Computed values

| Crystal | Case | Theory | Remark | Core-level O 1s binding-energy shift (relative to O bonded to C in gaseous CoCp(CO)2) [eV] |
|---|---|---|---|---|
| am-SiO2 with a surface OH concentration of 4.1 per nm² | O atom (in a molecule with no bond to the surface; bonded to C; one of 2 alike) of intact adsorbed CoCp(CO)2, coverage 0.69 × 10¹⁴ cm⁻² | HSE06 ΔSCF on r2SCAN+rVV10 geometries | not checked against measurements; one small patch, and a learned potential made the glass; the surface is metastable, as it has a lower form | -0.26 |